According to r2SCAN on r2SCAN+rVV10 geometries, a surface W atom (bonded to O and 10 W, and to Cl of the adsorbate; 1.2 Å below the adsorbate-free surface's top heavy atom; one of 3 alike) beside reacted HfCl4 (split into Cl3Hf (on O and W) and Cl (on W)) on W(110), with half a layer of O in threefold hollows (2×1) (coverage 0.88 per nm²) (remark: other products may be lower) has a Bader charge of W (ground state) of 0.49 e, a Bader charge of W (with the core hole, counting its charge) of -0.06 e and a range of the initial-state W 4f7/2 shifts over the like atoms (highest less lowest) of 0.13 eV.